Simulation summary

Compound  System  Functional  Remark  Mixing enthalpy ΔH_mix with respect to WMoS₄ and WMoTe₄ in the same 2D structure [meV per atom]
WMoTe₃S  freestanding sheet  HSE06  doubtful: it includes the strain energy of another functional's geometry  25.78